| Formula | System | Method | Remark | Result |
|---|---|---|---|---|
| reaction Al(CH3CH(CH2)CH3)3* + ScCp2Cl* → Al(CH3CH(CH2)CH3)3Cl* + ScCp2* on Al/Sc-terminated Al3Sc(111) | - | harmonic transition-state theory on r²SCAN+rVV10//rev-vdW-DF2 | the same calculation in rev-vdW-DF2 missed its lab check on barriers; the path may rise further; only an estimate, as no saddle converged | log10(k_f/s⁻¹) at 200 °C, per site at unit coverages 5.2; log10(k_f/s⁻¹) at 300 °C, per site at unit coverages 6.5; log10(k_f/s⁻¹) at 400 °C, per site at unit coverages 7.5; 300 °C reverse rate constant per site at unit coverages, log10(k/s⁻¹) 10.9 |
| amorphous multicomponent oxide with In, Ga and Zn cations in a mole ratio of 2:2:1 | O atom (bonded to 1 In, 1 Ga and 1 Zn at 1.85 to 2.02 Å), defect-free, melt-quenched sample 1 | r2SCAN meta-GGA | such values missed their lab check; a learned potential made the glass | ¹⁷O NMR quadrupolar coupling parameter C_Q 5.80 MHz; asymmetry η_Q of the quadrupole coupling tensor 0.31 |
| the gas-phase reaction HfI → Hf + I | - | CCSD(T)//PBE0-D3(BJ) | not checked against measurements; spin-orbit coupling is treated only roughly | reaction enthalpy for bond cleavage at 298 K 313.0 kJ/mol |
| amorphous In-Ga oxide (In:Ga = 3:1) | In atom (bonded to 6 O at 2.10 to 2.30 Å), defect-free, quenched sample 4 | r²SCAN with semicore states | such values missed their lab check, which had only other elements; a learned potential made the glass; the sign means little, as η is near 1 | ¹¹⁵In quadrupole coupling C_Q (eQV_zz/h) 213 MHz |
| CH2CCHCH_ads on ruthenium (10-15) | - | rev-vdW-DF2 | - | Bader net charge Q_ads -0.81 e; work function change upon adsorption at one adsorbate per 1.35 nm² -0.26 eV; wavenumber of the stiffest harmonic adsorbate mode 2993 cm^-1 |
| Hf0.5Zr0.5O2:Ge (Pca2₁, Ge on 6.25% of cation sites) | (111) film, -2% biaxial strain, Hf15Zr15Ge2O64 SQS cell, homogeneous polarization switching via Pbcm with O crossing the cation planes | r²SCAN+rVV10 | - | cell volume per cation at the saddle point 32.04 Å3; calculated E_gap (at the transition state) 4.18 eV |
| the gas-phase reaction Si(NCO)4 + H2O → Si(NCO)3(OH) + HNCO | - | transition-state theory on ωB97M-V//PBE0-D3(BJ) | not checked against measurements; the barrier from the reactants' complex may be much higher | log10(k_obs/s⁻¹) under pseudo-first-order conditions, 100 Pa co-reactant, 200 °C -9.6; log10(k_obs/s⁻¹) under pseudo-first-order conditions, 100 Pa co-reactant, 300 °C -7.5; log10(k_obs/s⁻¹) under pseudo-first-order conditions, 100 Pa co-reactant, 400 °C -6.1 |
| tetragonal (P42/nmc) HfO2 with La on 6.25% of the cation sites and Ta on 6.25% of the cation sites | stress-free, one quasi-random Hf28La2Ta2O64 cell | r²SCAN+rVV10 | not checked against measurements; the tetragonal cell is distorted, and is tetragonal only on average | bulk modulus (Voigt–Reuss–Hill average) 195 GPa; G_VRH 61 GPa |
| amorphous multicomponent oxide with In, Ga and Zn cations in a mole ratio of 1:3:2 | Zn atom (neighbours O at 1.92, 2.01, 2.03 and 2.25 Å; H at 1.60 Å; nearest metal Zn at 2.81 Å; 1.6 Å from the defect) at interstitial H (charge 0; as H on metal; nearest metals Zn at 1.6 Å, Ga at 2.5 Å, Zn at 2.8 Å, Ga at 3.0 Å and In at 3.2 Å) | r2SCAN meta-GGA | a learned potential made the glass; the structure isn't a minimum in HSE06; the isotropic part lacks core polarization; this form is never the stable one in HSE06 | isotropic ⁶⁷Zn hyperfine coupling constant 21.1 MHz; ⁶⁷Zn hyperfine tensor eigenvalue closest to zero -4.5 MHz; intermediate-magnitude ⁶⁷Zn A-tensor principal component 17.2 MHz; ⁶⁷Zn hyperfine principal value (largest in magnitude) 50.6 MHz |
| gaseous GeCl(NMe2) | name: chloro(dimethylamido)germanium | ωB97M-V//ωB97X-D3(BJ) | not checked against measurements | ionization energy without geometry relaxation 8.95 eV; IE_ad 8.33 eV; vertical EA 0.10 eV; adiabatic electron affinity EA_ad 0.54 eV; vertical detachment energy (VDE) of the anion 1.33 eV |
| gas-phase dissociative electron attachment e⁻ + AlF3(SMe2) → AlF2(SMe2)⁻ (as loosely held pieces) + F | - | r²SCAN-D4//ωB97X-D3(BJ) | not checked against measurements | thermochemical threshold at 0 K 5.73 eV |
| the aqueous cleavage of the Si-C bond of Si(OSiH3)3-CH3 (a cluster model of a low-k organosilicate) by OH⁻ with N(CH3)4⁺ | 3 further explicit waters, etchant at 1 mol/L, its parts already together, associative path | B3LYP-D4/C-PCM | this method missed its lab check | ΔG(lower → upper point) at T = 25 °C using the barrier-determining pair from ωB97M-V 149.1 kJ/mol |